| formula | case | method | remark | result |
|---|---|---|---|---|
| Ru(0001) with 1 ML of H in fcc hollow sites | reaction Hf(MeCp)2Me(OMe) → C14H19HfO* + H* (by C-H scission; Hf(MeCp)2Me(OMe) = methoxo(methyl)bis(methylcyclopentadienyl)hafnium), cell footprint 1.01 nm² | r2SCAN+rVV10 | - | net Bader charge of the reacting C atom at the TS 0.61 e; net Bader charge of the reacting H atom at the TS -0.06 e |
| bare TiN(100) surface | reaction C2H5* + H2 → C2H6 + H* at a full inhibitor layer of iodoethane (bound by EtI → C2H5* + I*; 1.7 per nm²), cell footprint 1.78 nm² | r2SCAN+rVV10 | - | net Bader charge of the reacting C atom at the TS -0.37 e |
| clean W(110) | reaction Hf(NEtMe)4 → C12H31HfN4* + H* (by C-H scission; Hf(NEtMe)4 = tetrakis(ethylmethylamido)hafnium) at a full inhibitor layer of butanethiol (bound by BuSH → C4H9S* + ½ H2; 6.1 per nm²), less one molecule per cell,, cell footprint 1.48 nm² | r2SCAN+rVV10 | the reference layer relaxed to a lower form | net Bader charge of the reacting C atom at the TS -0.22 e; net Bader charge of the reacting H atom at the TS -0.21 e |